| crystal | symmetry | case | method | result |
|---|---|---|---|---|
| MgScIrNi | F4̄3m, No. 216 | - | r2SCAN meta-GGA | length of lattice vector a 6.243 Å; calculated density 8.741 g cm⁻³; average nearest-neighbor distance 2.703 Å; shortest interatomic distance 2.703 Å |
| MgHg₂Te₃ | Imm2, No. 44 | (010) slab, t_film = 13.8 Å | HSEsol | computed Eg^dir 1.477 eV |
| ZnCdO₂ | Cm, No. 8 | - | B1WC | cell volume per atom 13.7 Å³ per atom |
| Pb₃CdSeTe₃ | Cm, No. 8 | (010) slab, t_film = 4.4 Å | HISS | computed band gap 2.42 eV |